compound & symmetry & method & formation energy [eV per atom] \\
\hline
Rh3Ga2Al & P4/mmm & PET-OMat-S (machine-learned potential) & -0.8 \\